compound	case	theory	remark	result
non-crystalline In-Ga oxide of metal composition In:Ga = 1:5	O atom (bonded to 1 In and 2 Ga; to 1 In and 3 Ga without the defect; 2.46 Å from the defect) at an O vacancy (charge +2; the missing O was bonded to 1 In and 2 Ga; nearest metals Ga at 2.5 Å, In at 2.7 Å, In at 3.4 Å, Ga at 3.6 Å and Ga at 3.7 Å)	r2SCAN meta-GGA	not checked against measurements; a learned potential made the glass; includes a lasting rearrangement of the glass; without the cell's charged background, about 0.2 eV higher per unit of positive charge; with the core hole its sign may differ	initial-state O 1s binding-energy shift (relative to its element's mean in the defect-free film) 0.63 eV; initial-state O 1s binding-energy shift (relative to the same atom without the defect) 0.40 eV
non-crystalline In-Ga oxide of metal composition In:Ga = 1:1	O atom (bonded to 3 Ga; 2.76 Å from the defect) at interstitial H (charge -1; as H on metal; nearest metals In at 1.8 Å, In at 2.1 Å, In at 3.1 Å, Ga at 3.3 Å and Ga at 3.3 Å)	r2SCAN meta-GGA	not checked against measurements; a learned potential made the glass; usually not the lowest form at this charge; includes a lasting rearrangement of the glass; without the cell's charged background, about 0.2 eV higher per unit of positive charge; with the core hole its sign may differ	initial-state O 1s binding-energy shift (relative to its element's mean in the defect-free film) 0.05 eV; initial-state O 1s binding-energy shift (relative to the same atom without the defect) -0.06 eV
non-crystalline Ga-Zn oxide of metal composition Ga:Zn = 5:1	O atom (neighbours Ga at 1.86 Å (which has 4 O), Ga at 1.86 Å (4 O), Ga at 1.90 Å (4 O)), quenched structure 7, no defects	r2SCAN meta-GGA	not checked against measurements; a learned potential made the glass	initial-state O 1s binding-energy shift (relative to its element's mean in the defect-free film) 0.11 eV
glassy Ga2O3	O atom (bonded to 3 Ga; 3.63 Å from the defect) (the higher in shift of 2 such) at an O vacancy (charge +2; the missing O was bonded to 3 Ga; nearest metals Ga at 1.7 Å, Ga at 2.1 Å, Ga at 2.8 Å, Ga at 3.1 Å and Ga at 3.6 Å)	r2SCAN meta-GGA	not checked against measurements; a learned potential made the glass; includes a lasting rearrangement of the glass; without the cell's charged background, about 0.2 eV higher per unit of positive charge; with the core hole its sign may differ	initial-state O 1s binding-energy shift (relative to its element's mean in the defect-free film) 0.91 eV; initial-state O 1s binding-energy shift (relative to the same atom without the defect) 0.11 eV
amorphous phase of In-Ga-Zn-O with 2:1:3 cation stoichiometry	O atom (bonded to 3 In and 1 Ga; to 3 In without the defect; 3.11 Å from the defect) at interstitial H (charge -1; as a hydroxyl; nearest metals Zn at 2.5 Å, In at 2.5 Å, Zn at 2.5 Å, Zn at 2.6 Å and In at 2.7 Å)	r2SCAN meta-GGA	not checked against measurements; a learned potential made the glass; it may ionize in a larger cell; metals trap two of the electrons, and in HSE06 such forms are almost never as stable as charge +1; without the cell's charged background, about 0.2 eV higher per unit of positive charge; with the core hole its sign may differ	initial-state O 1s binding-energy shift (relative to its element's mean in the defect-free film) -0.20 eV; initial-state O 1s binding-energy shift (relative to the same atom without the defect) -0.17 eV
non-crystalline In-Ga oxide of metal composition In:Ga = 1:2	O atom (bonded to 3 Ga; 2.46 Å from the defect) at an O vacancy (charge +2; the missing O was bonded to 3 Ga; nearest metals Ga at 1.9 Å, Ga at 2.2 Å, Ga at 2.6 Å, In at 2.8 Å and Ga at 3.1 Å)	r2SCAN meta-GGA	not checked against measurements; a learned potential made the glass; includes a lasting rearrangement of the glass; without the cell's charged background, about 0.2 eV higher per unit of positive charge; with the core hole its sign may differ	initial-state O 1s binding-energy shift (relative to its element's mean in the defect-free film) 0.10 eV; initial-state O 1s binding-energy shift (relative to the same atom without the defect) 0.33 eV
non-crystalline In-Zn oxide of metal composition In:Zn = 2:1	O atom (bonded to 4 In; 2.44 Å from the defect) at an O vacancy holding one H (charge +1; as H on metal; the missing O was bonded to 3 In and 1 Zn; nearest metals In at 2.1 Å, Zn at 2.4 Å, In at 2.6 Å, In at 2.7 Å and In at 3.0 Å)	r2SCAN meta-GGA	not checked against measurements; a learned potential made the glass; includes a lasting rearrangement of the glass; without the cell's charged background, about 0.2 eV higher per unit of positive charge; with the core hole its sign may differ	initial-state O 1s binding-energy shift (relative to its element's mean in the defect-free film) 0.52 eV; initial-state O 1s binding-energy shift (relative to the same atom without the defect) 0.28 eV
non-crystalline In-Ga oxide of metal composition In:Ga = 2:1	O atom (bonded to 3 In; 2.59 Å from the defect) at an O vacancy holding two H (charge 0; as two H on metals; the missing O was bonded to 1 In and 2 Ga; nearest metals Ga at 2.0 Å, Ga at 2.1 Å, In at 2.4 Å, In at 2.9 Å and Ga at 3.6 Å)	r2SCAN meta-GGA	not checked against measurements; a learned potential made the glass; with the core hole its sign may differ	initial-state O 1s binding-energy shift (relative to its element's mean in the defect-free film) -0.56 eV; initial-state O 1s binding-energy shift (relative to the same atom without the defect) 0.02 eV